Simulation summary

crystal, space group, method, average net Bader charge per Ca atom [e], average net Bader charge per In atom [e], average net Bader charge per Ga atom [e]
CaIn5Ga, P4/mmm, DFT-r2SCAN, 1.32, -0.21, -0.29